First-principles data

compound, space group, case, functional, remark, result
Sr7HfB6O18, R-3, silicon replacing boron, r2SCAN with HSE06 band edges, -, (-/+) defect level above the top of the valence band 4.59 eV; (-/+) defect level below the bottom of the conduction band 1.53 eV
6H-ZnS, -, "sulfur on the zinc site, site 2a: 0 0 0", HSE06, -, (2-/-) defect level above the top of the valence band 2.17 eV; (2-/-) defect level below the bottom of the conduction band 1.23 eV
PdB2O4, I-42d, "nitrogen replacing oxygen, atomic position 16e: 0.07, 0.66, 0.25", HSE06, -, (-/0) defect level above the top of the valence band 2.28 eV; (-/0) defect level below the bottom of the conduction band 0.64 eV
Zn4P6S18, C2/m, interstitial hydrogen atom, r2SCAN+rVV10 with HSE06 band edges, -, (-/+) defect level above the top of the valence band 1.60 eV; (-/+) defect level below the bottom of the conduction band 1.17 eV
Ga3Sr3SbSi2O14, P321, manganese replacing gallium, r2SCAN with HSE06 band edges, further charges may be stable, (3-/-) defect level above the top of the valence band 5.38 eV; (3-/-) defect level below the bottom of the conduction band 0.13 eV
wurtzite AlN, -, yttrium–yttrium complex (Y_{Al}–Y_{Al}), PBE0, -, (0/+) defect level above the top of the valence band 0.55 eV; (-/0) defect level above the top of the valence band 5.85 eV
Rb2Mg5As4, Cmcm, "O on As's site, site 8f at 0 0.27 0.1", r2SCAN+rVV10 with HSE06 band edges, -, (0/+) defect level above the top of the valence band 1.46 eV; (0/+) defect level below the bottom of the conduction band 0.64 eV; (-/0) defect level above the top of the valence band 2.02 eV; (-/0) defect level below the bottom of the conduction band 0.08 eV
C2H10N2O6P2Zn2, P21/c, "vacancy on the hydrogen sublattice, atomic position 4e: 0.14, 0.58, 0.93", r2SCAN+rVV10 with HSE06 band edges, further charges may be stable, (0/+) defect level above the top of the valence band 2.79 eV; (0/+) defect level below the bottom of the conduction band 4.30 eV; (-/0) defect level above the top of the valence band 5.12 eV; (-/0) defect level below the bottom of the conduction band 1.98 eV
V2O5, C2/m, "nitrogen replacing oxygen, atomic position 4i: 0.32, 0, 1.0", r2SCAN+rVV10 with HSE06 band edges, -, (2+/3+) defect level above the top of the valence band 1.71 eV; (2+/3+) defect level below the bottom of the conduction band 1.43 eV
TaGaSr2O6, I4/m, "vacancy on the oxygen sublattice, atomic position 4e: 0, 0, 0.25", DD-RSH-CAM, further charges may be stable, (2-/-) defect level above the top of the valence band 5.88 eV; (2-/-) defect level below the bottom of the conduction band 1.10 eV
ordered CuIn0.5Ga0.5TeSe, C2, magnesium replacing indium, HSE06, -, (-/0) defect level above the top of the valence band 0.03 eV; (-/0) defect level below the bottom of the conduction band 0.94 eV
chalcopyrite BeSiAs2, I-42d, silicon interstitial, r2SCAN with HSE06 band edges, -, (0/2+) defect level above the top of the valence band 0.84 eV; (0/2+) defect level below the bottom of the conduction band 0.82 eV; (-/0) defect level above the top of the valence band 1.52 eV; (-/0) defect level below the bottom of the conduction band 0.13 eV